Simulation summary

AlInAsSb(112̄0) surface in No. 156, film thickness 6.5 Å / GGA-PBEsol / ionization potential (IP): 5.12 eV
NbScY₂O₇(010) surface in No. 8, film thickness 4.8 Å / GGA-PBE / ionization potential (IP): 4.98 eV
ZrHf₂S₆ in No. 148, atomically thin sheet, 1L / HSE06@PBE / ionization potential (IP): 6.91 eV
SiO2, (001) film, about 7 Å thick, with S for the outermost O / GGA-PBE / ionization potential (IP): 7.05 eV
rutile hafnium oxide(001) surface, film thickness 4.9 Å / vdW-DF-C09 / ionization potential (IP): 4.63 eV
SiSn in Amm2, (010) surface, 12.7 Å film, hydrogen-capped / GGA-PBEsol / ionization potential (IP): 4.47 eV
Al₂CTe(112̄0) surface in No. 160, film thickness 9.2 Å / GGA-PBE / ionization potential (IP): 4.44 eV
MoWTe₄ in No. 51, atomically thin sheet, 1L / WC / ionization potential (IP): 4.79 eV